KSrBi (space group Pnma) by r2SCAN+rVV10 => net magnetization 0.00 μB/atom
ThOs4As10P2 (space group C2/m) by PBEsol => net magnetization 0.00 μB/atom
La3Rh9SiB5 (space group P-6m2) by r²SCAN => net magnetization 0.00 μB/atom
Pd3SnO8 (space group P21/m) by r²SCAN => net magnetization 0.00 μB/atom
Ni3Be3P (space group R3m) by r²SCAN => net magnetization 0.00 μB/atom
LaIr2B2 (space group Fddd) by SCAN => net magnetization 0.00 μB/atom
La2TeBr2 (space group R-3m) by r2SCAN+rVV10 => net magnetization 0.00 μB/atom
MgSnN2 (magnesium tin nitride) (space group R-3m) by r²SCAN => net magnetization 0.00 μB/atom